Within SevenNet-l3i5 (machine-learned potential), BiSrSbO6 (P312) is found to have a shear modulus (Hill average) of 36.56 GPa, a Young's modulus (Hill average) of 94.78 GPa, a highest zone-centre vibration of the computed cell of 595.1 cm⁻¹, an energy of mixing from SrSb2O6 and SrBi2O6 in the P-31m structure of 5.650 meV/atom, a Poisson's ratio (Hill average) of 0.296 and a longitudinal speed of sound in a polycrystal of 4.607 km/s.
ordered SnSe1.75S0.25 (R3m) was studied in PET-MAD-S 1.6 (machine-learned potential), where its shear modulus (Hill average) equals 23.01 GPa, its Young's modulus (Hill average) equals 57.87 GPa, its highest zone-centre vibration of the computed cell equals 284.5 cm⁻¹, its energy of mixing from SnS2 and SnSe2 in the Fd-3m structure equals 2.807 meV/atom, its Poisson's ratio (Hill average) equals 0.257 and its longitudinal speed of sound in a polycrystal equals 3.573 km/s.
ordered Si0.75Ge0.25C (Pm-3m) was studied in MACE-MPA-0 (machine-learned potential), where its shear modulus (Hill average) equals 161.8 GPa, its Young's modulus (Hill average) equals 372.2 GPa and its energy of mixing from GeC and SiC in the Fm-3m structure equals 36.40 meV/atom.
Al6NiRh3RuIr (Fmmm) was studied in SevenNet-l3i5 (machine-learned potential), where its shear modulus (Hill average) equals 56.47 GPa, its Young's modulus (Hill average) equals 154.6 GPa, its highest zone-centre vibration of the computed cell equals 344.1 cm⁻¹, its energy of mixing from Ru2Rh3NiAl6 and Ir2Rh3NiAl6 in the Pmmm structure equals -3.423 meV/atom, its Poisson's ratio (Hill average) equals 0.368 and its longitudinal speed of sound in a polycrystal equals 5.643 km/s.
Within EAM (force field), the Fe-Ni compound Fe3Ni2 (R-3m) is found to have a shear modulus (Hill average) of 51.73 GPa, a Young's modulus (Hill average) of 139.0 GPa, an elastic constant C11 of 260.4 GPa, an elastic constant C12 of 107.6 GPa, an elastic constant C13 of 75.71 GPa and an elastic constant C33 of 292.0 GPa. Experiment gives Fe0.60Ni0.40 (alloy, Fm-3m) a shear modulus of 72 GPa (paramagnetic-state modulus).
Within PET-MAD-S 1.6 (machine-learned potential), GaIn3As2Sb2 (Pmm2) is found to have a shear modulus (Hill average) of 24.56 GPa, a Young's modulus (Hill average) of 63.28 GPa, a Poisson's ratio (Hill average) of 0.288, a Vickers hardness (empirical estimate) of 3.709 GPa, a longitudinal speed of sound in a polycrystal of 3.848 km/s and a transverse speed of sound in a polycrystal of 2.099 km/s.
Within SevenNet-0+D3(BJ) (machine-learned potential), the scandium gallium aluminum oxide Sc2GaAlO6 (R3) is found to have a shear modulus (Hill average) of 82.36 GPa, a Young's modulus (Hill average) of 215.3 GPa, an elastic constant C11 of 333.2 GPa, an elastic constant C12 of 166.3 GPa, an elastic constant C13 of 115.7 GPa and an elastic constant C33 of 248.2 GPa.
Within MACE-MPA-0 (machine-learned potential), CdInGaSe4 (P222) is found to have a shear modulus (Hill average) of 15.32 GPa, a Young's modulus (Hill average) of 39.65 GPa, a highest zone-centre vibration of the computed cell of 214.2 cm⁻¹, an energy of mixing from CdIn2Se4 and CdGa2Se4 in the P-42m structure of -1.392 meV/atom, a Poisson's ratio (Hill average) of 0.294 and a longitudinal speed of sound in a polycrystal of 3.240 km/s.
Within DFT-PBE, MgGeN2 (magnesium germanium nitride) (P3m1) is found to have a shear modulus (Hill average) of 69.71 GPa, a Young's modulus (Hill average) of 176.8 GPa, an elastic constant C11 of 234.7 GPa, an elastic constant C12 of 88.47 GPa, an elastic constant C13 of 58.95 GPa and an elastic constant C33 of 262.8 GPa.
the cobalt nickel zirconium oxide CoNiZr2O6 (R3) was studied in CHGNet 0.3.0 (machine-learned potential), where its shear modulus (Hill average) equals 36.52 GPa, its Young's modulus (Hill average) equals 98.77 GPa, its elastic constant C11 equals 185.1 GPa, its elastic constant C12 equals 111.7 GPa, its elastic constant C13 equals 73.95 GPa and its elastic constant C33 equals 138.9 GPa.
the Fe-Pt-Ni compound Fe2PtNi (Pmmm) was studied in SevenNet-l3i5 (machine-learned potential) (remark: doubtful: it relaxed to a cell whose proportions differ from the given one's by over 8%), where its shear modulus (Hill average) equals 68.40 GPa and its Young's modulus (Hill average) equals 180.8 GPa.
the W-Mo compound WMo6 (C2/m) was studied in EAM (force field), where its shear modulus (Hill average) equals 129.2 GPa, its Young's modulus (Hill average) equals 335.4 GPa, its Poisson's ratio (Hill average) equals 0.298, its longitudinal speed of sound in a polycrystal equals 6.257 km/s, its transverse speed of sound in a polycrystal equals 3.355 km/s and its elastic Debye temperature equals 445.5 K.
L12 Au3Pt (Pm-3m) was studied in SevenNet-l3i5 (machine-learned potential), where its shear modulus (Hill average) equals 28.87 GPa, its Young's modulus (Hill average) equals 82.00 GPa, its energy of mixing from Pt and Au in the Fm-3m structure equals 40.46 meV/atom, its Poisson's ratio (Hill average) equals 0.420, its longitudinal speed of sound in a polycrystal equals 3.335 km/s and its transverse speed of sound in a polycrystal equals 1.239 km/s.
ordered Mg0.2Zn0.8O (R3m) was studied in revPBE, where its shear modulus (Hill average) equals 38.15 GPa, its Young's modulus (Hill average) equals 103.4 GPa, its elastic constant C11 equals 192.2 GPa and its elastic constant C12 equals 94.37 GPa.
the Ti-Ta-Al compound TiTaAl4 (Amm2) was studied in PET-OMat-S (machine-learned potential), where its shear modulus (Hill average) equals 70.05 GPa and its Young's modulus (Hill average) equals 175.8 GPa.
Within MACE-MPA-0+D3(BJ) (machine-learned potential), ordered Hf0.8Zr0.2S2 (C2/m) is found to have a shear modulus (Hill average) of 25.28 GPa and a Young's modulus (Hill average) of 64.13 GPa.
Within PET-OMat-S (machine-learned potential), the Ti-Ta-Co compound TiTa2Co9 (Cmmm) is found to have a shear modulus (Hill average) of 112.3 GPa and a Young's modulus (Hill average) of 287.9 GPa.
Bi4Te2Se (R-3m) was studied in DFT-PBEsol, where its shear modulus (Hill average) equals 22.85 GPa, its Young's modulus (Hill average) equals 57.88 GPa, its elastic constant C11 equals 79.21 GPa, its elastic constant C12 equals 23.65 GPa, its elastic constant C13 equals 30.31 GPa and its elastic constant C33 equals 50.90 GPa.
Within PET-OMAD-S+D3(BJ) (machine-learned potential), In2Al3GaSb2As4 (C2) is found to have a shear modulus (Hill average) of 25.96 GPa, a Young's modulus (Hill average) of 68.14 GPa, a highest zone-centre vibration of the computed cell of 350.7 cm⁻¹, an energy of mixing from InAl2SbAs2 and InGa2SbAs2 in the Imm2 structure of 6.934 meV/atom, a Poisson's ratio (Hill average) of 0.312 and a Vickers hardness (empirical estimate) of 3.920 GPa.
Within DFT-PBEsol, zinc-blende aluminum phosphide (F-43m) is found to have a shear modulus (Hill average) of 45.47 GPa, a Young's modulus (Hill average) of 116.1 GPa, an elastic constant C11 of 127.8 GPa, an elastic constant C12 of 66.39 GPa, an elastic constant C44 of 59.12 GPa and a Poisson's ratio (Hill average) of 0.277.
Within PET-OMAD-S (machine-learned potential), SnSi5C6 (Cm) is found to have a shear modulus (Hill average) of 143.6 GPa, a Young's modulus (Hill average) of 346.5 GPa, a Poisson's ratio (Hill average) of 0.206, a Vickers hardness (empirical estimate) of 21.69 GPa, a longitudinal speed of sound in a polycrystal of 9.737 km/s and a transverse speed of sound in a polycrystal of 5.925 km/s.
Within PET-MAD-S 1.6 (machine-learned potential), Pt2SSe2Te (Cm) is found to have a shear modulus (Hill average) of 23.13 GPa, a Young's modulus (Hill average) of 57.92 GPa, a Poisson's ratio (Hill average) of 0.252, a longitudinal speed of sound in a polycrystal of 2.840 km/s, a transverse speed of sound in a polycrystal of 1.635 km/s and an elastic Debye temperature of 191.1 K.
the cadmium mercury zinc selenide CdHgZn6Se8 (Cm) was studied in SevenNet-0 (machine-learned potential), where its shear modulus (Hill average) equals 18.00 GPa, its Young's modulus (Hill average) equals 48.41 GPa, its highest zone-centre vibration of the computed cell equals 208.8 cm⁻¹ and its energy of mixing from CdZn3Se4 and HgZn3Se4 in the P3m1 structure equals 0.584 meV/atom.
Pd3TaTi2SiGe2 (Pm) was studied in SevenNet-0 (machine-learned potential), where its shear modulus (Hill average) equals 29.55 GPa, its Young's modulus (Hill average) equals 83.15 GPa, its highest zone-centre vibration of the computed cell equals 339.2 cm⁻¹, its energy of mixing from Ti2TaPd3Ge3 and Ti2TaPd3Si3 in the Amm2 structure equals 2.376 meV/atom, its Poisson's ratio (Hill average) equals 0.407 and its longitudinal speed of sound in a polycrystal equals 4.569 km/s.